Computed values

When a C atom (in C10H10Ni; bonded to H and 2 C, and to Si of the surface; one of 2 alike) of reacted NiCp2 (inserted into a surface Si-Si bond) on Si(100)-(2×1), with one OH and one H on each dimer, and every OH on the same side of the row (coverage 0.85 per nm²) is calculated with PBEsol ΔSCF on r2SCAN+rVV10 geometries (remark: not checked against measurements; the surface is metastable, as it has a lower form; other products may be lower), the C 1s XPS peak shift in binding energy, referenced to C with 4 bonded H neighbours in CH4 vapour is -2.06 eV.
When an O vacancy near the interface of amorphous La2O3 on amorphous HfO2 (0.4 Å into the amorphous HfO2 from interface 2, at a site bonded to 3 Hf + 1 La) is calculated with DFT-HSE06 (remark: one site in one model; a metastable level; not converged with the cell's size; this method missed its lab check; includes rebonding), the charge transition level above the a-La2O3 VBM for +1 → 0, at the fixed geometry of the initial charge state is 4.72 eV, the lattice relaxation energy following the vertical +1 → 0 transition is 1.21 eV, the charge transition level above the a-La2O3 VBM for 0 → +1, at the fixed geometry of the initial charge state is 1.84 eV, the lattice relaxation energy following the vertical 0 → +1 transition is 1.68 eV and the mass-weighted displacement ΔQ between charge states +1 and 0 is 23.3 amu^½ Å.
We ran ωB97M-V/SMD//B3LYP-D4 on the aqueous cleavage of the Si-Ge bond of Si(OH)-Ge at a corner of a ten-atom cage cut from silicon and capped with H, as on a (111) face, with Si elsewhere (a cluster model of SiGe) by F⁻ (3 further explicit waters, etchant at 1 mol/L, associative path) (remark: this method missed its lab check; ωB97M-V's barriers for Ge and SiGe are far above those from measured etch rates) and found that its largest free energy barrier at 25 °C measured from the reactants or any preceding minimum is 55.6 kJ/mol, its base-10 logarithm of the per-bond Eyring rate in s⁻¹ at 25 °C and an etchant concentration of 1 mol L⁻¹ is 3.1 and its log k2 (Eyring, per bond, k2 in M⁻¹ s⁻¹, 25 °C, infinite dilution) is 3.1.
We ran detailed balance with unit sticking on r2SCAN+rVV10//rev-vdW-DF2 on Si(CH3)3(OCH(CH2N(CH3)2)(CH3)) adsorbed on Cu(111) (remark: the same calculation in rev-vdW-DF2 missed its lab check on binding energies) and found that its log10 of the rate constant for desorption in s⁻¹ at 200 °C is 6.0, its log10 of the rate constant for desorption in s⁻¹ at 300 °C is 8.2 and its log10 of the rate constant for desorption in s⁻¹ at 400 °C is 9.6.
We ran r2SCAN on r2SCAN+rVV10 geometries on a C atom (bonded to 3 H and Zn; one of 2 alike) of intact adsorbed ZnMe2 on Ru(0001)-(2×2) with 0.25 ML of O in hcp sites (coverage 0.99 per nm²) (remark: at best metastable, as a reacted form is lower) and found that its ground-state QTAIM charge of C is -0.34 e, its atoms-in-molecules (AIM) charge on C with the core vacancy present and its charge counted is -1.19 e, its core-hole-induced increase in the adsorbate's Bader electron count (overestimates CT) is 0.37 and its highest minus lowest initial-state C 1s core-level shift (CLS) among like atoms is 0.10 eV.
When an iridium-on-aluminum substitution (Ir(Al)) in α-aluminum fluoride is calculated with DFT-HSE06 (remark: this charge state isn't settled), the d_min(Ir–F), q = -1 is 2.01 angstrom, the Ir dopant offset from the lattice site at q = -1 is 0.00 angstrom, the d_min(Ir–F), q = -2 is 1.99 angstrom, the Ir dopant offset from the lattice site at q = -2 is 0.33 angstrom, the d_min(Ir–F), q = -4 is 1.99 angstrom and the Ir dopant offset from the lattice site at q = -4 is 0.40 angstrom.
We ran HSE06+D3(BJ)//r2SCAN+rVV10 on an adsorbed Sb2 cluster on otherwise adsorbate-free wurtzite ZnO(10-10) (lowest form found, unreacted with the surface) (remark: the same calculation in r2SCAN+rVV10 missed its lab check) and found that its Eb = [n E_adatom/slab − E_cluster/slab − (n − 1) E_slab]/n is 0.82 eV, its binding energy of one atom to the rest of the adsorbed cluster, relative to an isolated adatom (positive if bound) is 1.64 eV and its mean adsorption energy per atom relative to free atoms (positive = exothermic) is 2.69 eV.
We ran rev-vdW-DF2 on the reaction Al(C2H5)2(Cp)* → Al(C2H5)2* + (Cp)* on Al/Cu-terminated θ-CuAl2(101) (remark: this method missed its lab check) and found that its ETS − EIS, with the adsorbed reactant as initial state is 0.35 eV and its Ea,app (from the gas-phase reactant) is -1.00 eV.